Crystal, Space group, System, Method, Remark, Result
4H-SiC, "P6₃mc, hexagonal", "Fe_Si, 4H polytype, charge -2, spin 2, on the hexagonal site of Si, about Cs symmetry, nucleus: Si with 4 C at 1.82 to 1.91 Å, 3.07 Å from the atom with the most spin, mean of 2 alike, the higher in isotropic coupling's size of 2 such", hybrid DFT (HSE06), sensitive to the k-mesh; the isotropic part lacks core polarization, principal ²⁹Si hyperfine value (smallest in size) -3.39 MHz; principal ²⁹Si hyperfine value (middle in size) -3.78 MHz; principal ²⁹Si hyperfine value (largest in size) -5.29 MHz
superlattice intrinsic stacking fault on (1 1 1) with displacement vector 1/3[-1 -1 2] in L12 Al3Sc, -, -, DFT (r2SCAN), -, excess volume per area -0.06 Å; shortest Al-Al distance 2.75 Å; shortest Al-Sc distance 2.88 Å; shortest Sc-Sc distance 4.05 Å
2-atom aluminum nucleus on the clean monoclinic HfO₂(1̄11) surface, -, "putative global minimum, unreacted with the surface", HSE06+D3(BJ)//r2SCAN+rVV10, the same calculation in r2SCAN+rVV10 missed its lab check, binding energy per atom against free atoms (positive if bound) 2.52 eV
clean (110)-oriented RuAl surface, -, "C atom (in CH3; bonded to 3 H, and to 2 Ru of the surface) of reacted GaMe3 (split into CH3Ga (on Ru), CH3 (on Ru) and CH3 (on Al and Ru)), θ = 1.00 nm⁻²", PBEsol ΔSCF on r2SCAN+rVV10 geometries, "its lab check passed, but had no case like this; other products may be lower", "core-level C 1s binding energy (from the Fermi level, calibrated to one measured line) 284.02 eV"
non-crystalline In–Ga–Zn oxide with [In]:[Ga]:[Zn] = 2:1:1, -, "Ga atom (with a share of the trapped electrons; neighbours O at 1.91, 1.94 and 2.02 Å; nearest metal Zn at 2.48 Å; 1.62 Å from the defect) at an O vacancy (charge 0; the missing O was bonded to 1 Ga and 2 Zn; nearest metals Ga at 1.6 Å, Zn at 1.6 Å, Zn at 2.8 Å, Zn at 3.0 Å and Zn at 3.3 Å)", DFT (r2SCAN), not checked against measurements; a learned potential made the glass; with the core hole its sign may differ, initial-state Ga 1s binding-energy shift (relative to its element's mean in the defect-free film) 0.15 eV; initial-state Ga 1s binding-energy shift (relative to the same atom without the defect) -0.07 eV
dissociation step *N₂ → 2 *N on the (110) facet of CoSi₂ terminated by both Co and Si, -, -, harmonic transition-state theory on RPBE//rev-vdW-DF2, a much lower path may exist, "log10 of the forward rate constant in s⁻¹ (200 °C) -12.1; log10 of the forward rate constant in s⁻¹ (300 °C) -8.0; log10 of the forward rate constant in s⁻¹ (400 °C) -5.1; log10 of the backward rate constant in s⁻¹ (300 °C, per site at unit coverages) -2.5; log10 of the reaction probability per collision from the gas (300 °C) -21.2"
"initially bare Si0.5Ge0.5(100), with buckled dimers (p(2×2)), after adsorbing 3.3 Br per nm²", -, "reaction 1/2 Br2(g) → Br(surface), surface area of 1.23 nm² per cell", r2SCAN+rVV10, this method missed its lab check on metals; one random arrangement of the alloy, mean reaction energy (from zero up to this coverage) -2.26 eV; mean reaction energy (from 1.6 per nm² up to this coverage) -2.30 eV
CFCl + Cl⁻ channel of DEA to gaseous CFCl₂, -, -, r2SCAN-D4//ωB97X-D3(BJ), not checked against measurements, thermochemical threshold energy at 0 K -0.75 eV